We ran r2SCAN on HSE06 geometries on Sr on the Ga site (Sr_Ga) in wurtzite GaN (charge 0, spin 1/2, about Cs symmetry, nucleus: Ga with 4 N at 1.93 to 1.95 Å, 3.29 Å from the atom with the most spin) (remark: the isotropic part lacks core polarization; in a test radical the isotropic part was over 25% off the all-electron value) and found that its isotropic ⁶⁹Ga hyperfine coupling a is -8.64 MHz and its axial ⁶⁹Ga hyperfine coupling b (A∥ = a + 2b) is 0.57 MHz.

We ran HSE06 on a pair made of Zr on the Ga site and Li on the Ga site (Zr_Ga–Li_Ga) in β-Ga2O3 [No. 12] (charge +1, spin 1, on the Ga site with 4 O at a mean 1.84 Å and the Ga site with 6 O at a mean 2.00 Å, about C1 symmetry, nucleus: Ga with 4 O at 1.81 to 1.89 Å, 3.54 Å from the atom with the most spin) (remark: the isotropic part lacks core polarization) and found that its isotropic ⁶⁹Ga hyperfine coupling a is -40.5 MHz and its axial ⁶⁹Ga hyperfine coupling b (A∥ = a + 2b) is 0.68 MHz.